Calculated properties

The Te_{S} defect in zinc-blende cadmium sulfide in No. 216 was studied in DFT-r2SCAN, where its Bader charge of the Te atom in charge state 0 equals -0.61 e.

The Te_{Se} defect in MgZn7Se8 in No. 216 (an ordered alloy, on the 16e site with 4 Zn neighbours at a mean 2.47 Å) was studied in DFT-r2SCAN, where its Bader charge of the Te atom in charge state 0 equals -0.61 e.

Within DFT-r2SCAN, Te on S's site in Zn4SeS3 in P-43m (an ordered alloy) is found to have a Bader charge of the Te atom in charge state 0 of -0.61 e.